Computed values

According to DFT-HSE06, the Nb-V-Ir compound NbV5Ir2 (P-4m2) has an incompressibility of 264 GPa.
At the DFT (LDA) level, MgZnSe2 (R-3m) shows an incompressibility of 78 GPa.